wurtzite indium monoantimonide in P6_3mc, +1.2% equibiaxial strain in (11-20)
functional: DFT-PBE
calculated band gap: 0.00 eV
measured: unstrained InSb (ZnS type, F-43m): band gap = 0.17 eV (298 K)

boron nitride in F-43m
functional: HSE03
calculated band gap: 5.53 eV
measured: band gap = 6.4 eV (cubic)

ordered In0.5Ga0.5Te in R3m
functional: r²SCAN+D3(BJ)
calculated band gap: 0.53 eV

Cu-Sn compound CuSn4 in Ccce
functional: RPBE
calculated band gap: 0.00 eV

ordered In0.5Al0.5N in P3m1, +2% equibiaxial strain in (10-10)
functional: HSE06@PBE
calculated band gap: 1.76 eV
measured: In0.5Al0.5N (alloy, wurtzite, P63mc): optical gap = 2.56 eV (film, sputtered on sapphire, degenerate n-type 10^20-10^21 cm-3, Burstein-Moss shifted)

SnGeSiN4 in P2_1/m, -2% equibiaxial strain in (001)
functional: HSE06@PBE
calculated band gap: 3.36 eV

Ag-Pb compound AgPb3 in Pm-3m
functional: r²SCAN+D3(BJ)
calculated band gap: 0.00 eV

platinum diarsenide in Pa-3
functional: DFT-HSE06
calculated band gap: 0.51 eV
measured: band gap = 0.8 eV (thermal gap)

B1 zinc monoxide, +1% equibiaxial strain in (111)
functional: DFT (LDA)
calculated band gap: 1.03 eV
measured: unstrained ZnO (hexagonal): band gap = 3.3 eV (4 K, direct)

NiAs-type BaO in P63/mmc, +1% biaxial strain in the (0001) plane
functional: PBE+SOC
calculated band gap: 2.35 eV
measured: unstrained BaO (Fm-3m): band gap = 4.2 eV (single crystal)

cubic perovskite BaMoO3 in Pm-3m, at 4 GPa
functional: DFT-r2SCAN
calculated band gap: 0.00 eV

SnTiPbBaO6 in P4_2/mmc, -2.4% strain along [001], no Poisson relaxation
functional: DFT-PBE
calculated band gap: 2.80 eV

scandium bismuth iron oxide (ScBi2FeO6) in R3
functional: DFT-PBE
remark: doubtful
calculated band gap: 0.98 eV

ordered Sn0.125Ge0.875Se in Cm, +2.4% equibiaxial strain in (001)
functional: r²SCAN+rVV10
calculated band gap: 1.25 eV

titanium(IV) selenide, 2D sheet, strained -3% along both in-plane axes
functional: DFT-PBE
calculated band gap: 0.00 eV

AgCdPO4 in Cmcm
functional: RPBE
calculated band gap: 1.13 eV

cesium strontium vanadium oxide (Cs2SrV4O12) in P4/mmm, at 3 gigapascals
functional: DFT-PBE
calculated band gap: 2.62 eV

iron platinum arsenide (FePtAs) in P-62m, -3.6% equibiaxial strain in (0001)
functional: DFT-PBE
calculated band gap: 0.00 eV

scandium orthoaluminate in R3c, ε_[1-100] = +2%, uniaxial
functional: DFT-HSE06
calculated band gap: 6.57 eV

ZrNCl, sheet, -1.5% uniaxial strain in its plane, at right angles to a shortest lattice vector
functional: GLLB-SC
calculated band gap: 3.55 eV

Ga5InSbAs5 in P3m1, +2% biaxial strain in (0001), no Poisson relaxation
functional: vdW-DF
calculated band gap: 0.00 eV

lanthanum scandium gallium oxide (La2ScGaO6) in Fm-3m
functional: B3LYP
calculated band gap: 4.98 eV

titanium tin fluoride (TiSnF8), 2D sheet, strained +2% along both in-plane axes
functional: HSEsol
calculated band gap: 6.02 eV

ordered Sn0.2Si0.8 in Cm, +2.4% biaxial strain in (001), no Poisson relaxation
functional: HSEsol
calculated band gap: 0.67 eV